TASK predicts that N on C's site with added H near the interface of nitrided SiO2 on the polar faces of 4H-SiC (3.8 Å into the 4H-SiC from interface 1, the Si face, (0001), of 4H-SiC against nitrided SiO2) (remark: one site in one model; shallow levels aren't counted; its depth differs with its charge) has a stable charge with the Fermi level at the VBM of 4H-SiC of 2 e and a stable charge with the Fermi level at the CBM of 4H-SiC of 0.00 e.